Simulation summary

Calculations on the Te_Se defect in SnTiS3Se (space group Imm2) (on 1 of 6 sublattice sites) with r2SCAN meta-GGA yield an a-axis lattice constant of 7.049 Å, a lattice parameter b of 7.596 Å, a cell parameter along the c axis of 10.45 Å, a mean dopant-site bond length (CN = 4) of 2.948 Å and a relative change in mean atomic volume of 1.524 %.
Calculations on Al3Ga5N6P2 (space group Cm) with r2SCAN meta-GGA yield an a-axis lattice constant of 12.47 Å, a lattice parameter b of 3.331 Å and a cell parameter along the c axis of 11.50 Å.
Calculations on the Sr_K defect in K2RbI3 (space group Immm) (on 1 of 10 sublattice sites) with r2SCAN meta-GGA yield an a-axis lattice constant of 5.080 Å, a lattice parameter b of 7.207 Å, a cell parameter along the c axis of 15.28 Å, a mean dopant-site bond length (CN = 6) of 3.368 Å and a relative change in mean atomic volume of -0.114 %.
Calculations on In3Y10Te3 (space group P-62m) with r2SCAN meta-GGA yield an a-axis lattice constant of 8.993 Å and a cell parameter along the c axis of 6.459 Å.